Computed values

Within r2SCAN, AlCo<sub>2</sub>Ta<sub>2</sub>Sb [I-42d, #122] is found to have a m<sub>h</sub> (∥ ab) of 0.63 m0 and a hole eff. mass (c direction) of 2.0 m0.
Within r2SCAN, C15 Ni<sub>2</sub>Ca is found to have an elastic constant C<sub>11</sub> of 148 GPa, an elastic constant C<sub>12</sub> of 76.5 GPa and an elastic constant C<sub>44</sub> of 51.1 GPa.